{"compound": "MgZrAg (110) surface", "space_group": "P4/nmm, no. 129", "system": "11.6 Å slab", "method": "EAM (force field)", "specific surface energy [J/m²]": 1.0}
{"compound": "TiAs (001) surface", "space_group": "P2_13, no. 198", "system": "10.0 Å slab", "method": "MACE-MPA-0 (machine-learned potential)", "specific surface energy [J/m²]": 1.1}
{"compound": "Sr2Pt2In (010) surface", "space_group": "C2/c, no. 15", "system": "5.9 Å slab", "method": "r²SCAN", "specific surface energy [J/m²]": 1.0}
{"compound": "Sr2GeNAs (010) surface", "space_group": "P2_1/m, no. 11", "system": "7.9 Å slab", "method": "HSE06", "specific surface energy [J/m²]": 0.5}
{"compound": "TiMoGe4 (110) surface", "space_group": "F222, no. 22", "system": "8.5 Å slab", "method": "GGA-PBEsol", "specific surface energy [J/m²]": 1.8}
{"compound": "VCu2", "space_group": "P6/mmm", "system": "(10-10) surface, 17.9 Å film", "method": "optB86b-vdW", "remark": "doubtful: it includes the strain energy of another functional's geometry", "specific surface energy [J/m²]": 2.6}
{"compound": "Al5NAs4 (010) surface", "space_group": "Cm, no. 8", "system": "5.8 Å slab", "method": "HSE06", "specific surface energy [J/m²]": 0.8}
{"compound": "Zr2CoS4 (010) surface", "space_group": "Cm, no. 8", "system": "8.9 Å slab", "method": "HSE06", "remark": "doubtful: it includes the strain energy of another functional's geometry", "specific surface energy [J/m²]": 0.7}
{"compound": "lapieite (CuNiSbS3)", "system": "(010) facet, 7.4 Å slab", "method": "r²SCAN+SOC", "remark": "doubtful: it includes the strain energy of another functional's geometry", "specific surface energy [J/m²]": 0.6}
{"compound": "wurtzite-stannite Ag2ZnSiS4 (110) surface", "system": "10.0 Å slab", "method": "r²SCAN", "specific surface energy [J/m²]": 0.3}
{"compound": "Y2Ni3 (110) surface", "space_group": "Cmce, no. 64", "system": "8.8 Å slab", "method": "GGA-PBEsol", "specific surface energy [J/m²]": 1.7}
{"compound": "TiVCoAl (110) surface", "space_group": "F-43m, no. 216", "system": "6.3 Å slab", "method": "LDA", "remark": "doubtful: it includes the strain energy of another functional's geometry", "specific surface energy [J/m²]": 2.5}
{"compound": "RbNiBr3", "space_group": "P63/mmc", "system": "(11-20) surface, 7.2 Å film", "method": "r²SCAN+rVV10", "remark": "not the ground state; doubtful: it includes the strain energy of another functional's geometry", "specific surface energy [J/m²]": 0.2}
{"compound": "SrAuAs (11-20) surface", "space_group": "P-6m2, no. 187", "system": "6.7 Å slab", "method": "WC", "remark": "doubtful: it includes the strain energy of another functional's geometry", "specific surface energy [J/m²]": 1.0}
{"compound": "PtAl4Ge (101) surface", "space_group": "P4/mmm, no. 123", "system": "10.3 Å slab", "method": "r²SCAN+SOC", "remark": "doubtful: it includes the strain energy of another functional's geometry", "specific surface energy [J/m²]": 1.0}
{"compound": "ZnInNO (100) surface", "space_group": "Pca2_1, no. 29", "system": "14.7 Å slab", "method": "HSE06", "specific surface energy [J/m²]": 1.2}
{"compound": "Rb2PdF3Br", "space_group": "Amm2", "system": "(110) surface, 7.2 Å film", "method": "HSE06", "remark": "doubtful: the cells may differ in a second way, such as a distortion that only some of them made, so their differences needn't come from the stated change", "specific surface energy [J/m²]": 0.2}
{"compound": "Ti3Se4", "space_group": "C2/m", "system": "(010) surface, 6.9 Å film", "method": "optB88-vdW", "remark": "doubtful: it includes the strain energy of another functional's geometry", "specific surface energy [J/m²]": 0.9}
{"compound": "Mo2CoNi (100) surface", "space_group": "I4/mmm, no. 139", "system": "5.5 Å slab", "method": "SevenNet-0 (machine-learned potential)", "specific surface energy [J/m²]": 2.6}
{"compound": "Au3InSb2 (110) surface", "space_group": "I4/mmm, no. 139", "system": "8.4 Å slab", "method": "HSE06", "remark": "doubtful: it includes the strain energy of another functional's geometry", "specific surface energy [J/m²]": 0.3}
{"compound": "InSn3 (0001) surface", "space_group": "P6_3/mmc, no. 194", "system": "8.2 Å slab", "method": "WC", "specific surface energy [J/m²]": 0.5}
{"compound": "V10Mn (001) surface", "space_group": "C2/m, no. 12", "system": "14.6 Å slab", "method": "HSE06", "remark": "doubtful: it includes the strain energy of another functional's geometry", "specific surface energy [J/m²]": 2.9}
{"compound": "BaCuGe3", "space_group": "I4mm", "system": "(100) surface, 4.5 Å film", "method": "r²SCAN+SOC", "specific surface energy [J/m²]": 0.7}
{"compound": "Ba3SiCl2 (100) surface", "space_group": "Immm, no. 71", "system": "11.7 Å slab", "method": "HSE06", "remark": "doubtful: it includes the strain energy of another functional's geometry", "specific surface energy [J/m²]": 0.6}
{"compound": "Nb2Co7 (001) surface", "space_group": "C2/m, no. 12", "system": "17.5 Å slab", "method": "HSE03", "remark": "doubtful: it includes the strain energy of another functional's geometry", "specific surface energy [J/m²]": 2.2}
{"compound": "RuIr8 (110) surface", "space_group": "I4/mmm, no. 139", "system": "11.5 Å slab", "method": "HSE06", "remark": "doubtful: it includes the strain energy of another functional's geometry", "specific surface energy [J/m²]": 3.3}
{"compound": "PbFCl-type BaFI (100) surface", "system": "6.9 Å slab", "method": "PBEsol+D3", "specific surface energy [J/m²]": 0.6}
{"compound": "BiGaSe3 (010) surface", "space_group": "P2_1/m, no. 11", "system": "11.7 Å slab", "method": "GGA-PBEsol", "remark": "doubtful: the cells may differ in a second way, such as a distortion that only some of them made, so their differences needn't come from the stated change", "specific surface energy [J/m²]": 0.3}
{"compound": "TiRhCu (110) surface", "space_group": "I4mm, no. 107", "system": "6.7 Å slab", "method": "HSE06", "remark": "doubtful: it includes the strain energy of another functional's geometry", "specific surface energy [J/m²]": 2.0}
{"compound": "Sr2CeIrO6 (010) surface", "space_group": "P2_1/c, no. 14", "system": "11.7 Å slab", "method": "GGA-PBEsol", "specific surface energy [J/m²]": 1.2}
{"compound": "Ru3CuAl8", "space_group": "Immm", "system": "(010) surface, 4.2 Å film", "method": "HISS", "remark": "doubtful: it includes the strain energy of another functional's geometry", "specific surface energy [J/m²]": 1.8}
{"compound": "Co3Cu (110) surface", "space_group": "P4/mmm, no. 123", "system": "8.7 Å slab", "method": "PET-OMat-S (machine-learned potential)", "specific surface energy [J/m²]": 2.3}